First-principles data

Formula	Symmetry	System	Method	Result
YTaO4	C2/m	-1% uniaxial strain along [100]	DFT-PBE	longest distance from Ta to its first shell of neighbours 2.272 Å; mean transverse strain 0.304 %
Ta$_2$O$_5$	#65	+0.5% (001) biaxial strain	DFT-PBEsol	longest distance from Ta to its first shell of neighbours 2.206 Å; strain normal to the (001) plane -0.054 %
LaTaO4	P2/c	+1% uniaxial strain along [001]	DFT-r2SCAN	longest distance from Ta to its first shell of neighbours 2.224 Å; mean transverse strain -0.345 %
TaWMo$_6$	#6	-1% (001) biaxial strain	DFT-PBEsol	longest distance from Ta to its first shell of neighbours 2.782 Å; strain normal to the (001) plane 0.982 %
AsTaF$_8$	#65	pressure: 2 GPa	PBE+D3(BJ)	longest distance from Ta to its first shell of neighbours 1.952 Å; change in volume -10.41 %
TiTaSiGe	Pmmm	-	DFT-PBEsol	longest distance from Ta to its first shell of neighbours 2.943 Å
HfTaNbN3	P21/m	-0.8% uniaxial strain along [100]	DFT-PBEsol	longest distance from Ta to its first shell of neighbours 2.244 Å; mean transverse strain 0.244 %
TaNbW$_2$S$_8$	#1	-1% (100) biaxial strain	r2SCAN+D3(BJ)	longest distance from Ta to its first shell of neighbours 2.455 Å; strain normal to the (100) plane 0.224 %